Calculated properties

* BaBiF6Na in P3: r2SCAN ΔHf -3.23 eV atom⁻¹
* P4S3 (tetraphosphorus trisulfide) in R3m: r²SCAN+rVV10 ΔHf -0.15 eV atom⁻¹ [experiment: P4S3 (A): formation enthalpy = -53.5 kcal/mol (298 K)]
* ordered MgCuGe0.5Si0.5 in P4/nmm: r2SCAN ΔHf -0.18 eV atom⁻¹
* Co2V2O7 in P21/c: r²SCAN+U ΔHf -2.01 eV atom⁻¹
* P2Se6Sn in R3: r²SCAN+rVV10 ΔHf -0.23 eV atom⁻¹
* InNi2O6Sb in R3: r²SCAN+U ΔHf -1.55 eV atom⁻¹
* BeOs2Si in P4/mmm: r2SCAN ΔHf -0.24 eV atom⁻¹
* alpha-mercury diiodide: HSE06+D3 ΔHf -0.36 eV atom⁻¹ [experiment: formation enthalpy = -105.4 kJ/mol (α (red, tetragonal), 298.15 K)]
* LiRhTiO4 in Imma: r²SCAN+rVV10 ΔHf -2.30 eV atom⁻¹
* Bi2In3 in P-3m1: r²SCAN+rVV10 ΔHf 0.02 eV atom⁻¹
* KCl3 (potassium trichloride) in P2_1: r²SCAN+rVV10 ΔHf -1.26 eV atom⁻¹
* NiSi2Sr in Cmcm: r2SCAN ΔHf -0.52 eV atom⁻¹